compound; space group; case; theory; remark; result
LaPtAlSi2; I4mm; -; DFT-HSE06; -; density of states within about 0.2 eV of the Fermi level 0.285 states/eV per atom
RhPdAgIn (110); F-43m; slab thickness = 4.5 Å; DFT-PBEsol; -; density of states within about 0.2 eV of the Fermi level 0.651 states/eV per atom
Ta2PdAl3 (10-10); P6_3/mmc; slab thickness = 13.4 Å; DFT-HSE06; -; density of states within about 0.2 eV of the Fermi level 0.412 states/eV per atom
Ag7Cu (110); P4/mmm; slab thickness = 6.1 Å; DFT-PBEsol; doubtful; density of states within about 0.2 eV of the Fermi level 0.335 states/eV per atom
MgTi2Mo; P4/mmm; -; DFT-r2SCAN; -; "density of states within about 0.2 eV of the Fermi level 0.958 states/eV per atom; mean Fermi velocity 2.693 10⁵ m/s"
Hf2Ru6C (111); Fm-3m; slab thickness = 18.3 Å; r2SCAN+SOC; -; density of states within about 0.2 eV of the Fermi level 0.988 states/eV per atom
ZrNi2Sn; P6_3/mmc; -; WC; -; density of states within about 0.2 eV of the Fermi level 0.687 states/eV per atom
PtCu2; -; (001) thin film, roughly 11 Å in thickness, outermost Cu sites occupied by Ag; DFT-PBEsol; doubtful; density of states within about 0.2 eV of the Fermi level 0.467 states/eV per atom
Y3Au2Zn (110); P4/mmm; slab thickness = 12.6 Å; MGGAC; -; density of states within about 0.2 eV of the Fermi level 0.725 states/eV per atom
IrCu; -; (100) thin film, ~11 Å slab cut parallel to the {111} planes of the cubic parent structure; HISS; -; density of states within about 0.2 eV of the Fermi level 0.703 states/eV per atom
MgZr3Pt2PdAl2 (110); Amm2; slab thickness = 5.2 Å; r2SCAN+SOC; -; density of states within about 0.2 eV of the Fermi level 0.720 states/eV per atom
NbPtSi (110); Pnma; slab thickness = 8.2 Å; DFT-r2SCAN; -; density of states within about 0.2 eV of the Fermi level 0.631 states/eV per atom